{"compound": "thermal atomic layer deposition of RuAl by sequential pulses of RuH2(PF3)4 and AlH3(N(CH3)3) on the Al/Ru-terminated RuAl(110) surface", "system": "doses: 10 Pa for 2 s then 100 Pa for 10 s, with 5 s purges", "method": "a mean-field microkinetic model on RPBE//rev-vdW-DF2 (worse than guessing on published processes)", "remark": "this model missed its lab check; growth from the precursor alone may be false; the cycles deposit an excess of the co-reactant's metal, with solid C favoured; the co-reactant alone keeps depositing its own metal", "net number of Al atoms deposited per unit area per cycle at 300 °C [atoms/nm²]": 1.2e+07, "net number of Ru atoms deposited per unit area per cycle at 300 °C [atoms/nm²]": 0.00, "net number of Al atoms deposited per unit area per cycle at 400 °C [atoms/nm²]": 1.1e+07, "net number of Ru atoms deposited per unit area per cycle at 400 °C [atoms/nm²]": 0.00}
{"compound": "thermal ALD of NiAl on Al-terminated NiAl(100) from Ni(dmap)2, then Al(CH3)3", "system": "doses: 10 Pa for 2 s then 100 Pa for 10 s, with 5 s purges, dmap: 1-dimethylamino-2-propoxide", "method": "a mean-field microkinetic model on RPBE//rev-vdW-DF2 (worse than guessing on published processes)", "remark": "this model missed its lab check; growth from the precursor alone may be false; the precursor already loosens a ligand as it lands; the model has no sink for the precursor's carbon, so any that stays limits growth; saturation is unsure, as dense layers rebuild the surface; no growth of NiAl, with solid C favoured; that may be false, as this functional puts deposition too far uphill; not yet steady", "net number of Al atoms deposited per unit area per cycle at 100 °C [atoms/nm²]": 0.00, "net number of Ni atoms deposited per unit area per cycle at 100 °C [atoms/nm²]": 0.14, "net number of Al atoms deposited per unit area per cycle at 200 °C [atoms/nm²]": 0.079, "net number of Ni atoms deposited per unit area per cycle at 200 °C [atoms/nm²]": 0.078}